Simulation summary

Compound & Case & Functional & Remark & O K-edge NEXAFS onset shift referenced to the same atom without the defect [eV] & O K-edge XANES centroid shift (same atom, with defect minus without) [eV] \\
\hline
amorphous InGaZnO4 of low density (4.75 g/cm³) & O atom (of a hydroxyl; neighbours Zn at 2.02 Å (which has 4 O), Zn at 2.12 Å (4 O), In at 2.15 Å (5 O); H at 0.978 Å; 0.98 Å from the defect) at interstitial H (charge +1; as a hydroxyl; nearest metals Zn at 2.3 Å, Zn at 2.4 Å, In at 2.6 Å, Zn at 2.7 Å and Ga at 2.9 Å) & r²SCAN with half a core hole & such values missed their lab check; a learned potential made the glass & 2.52 & 1.51 \\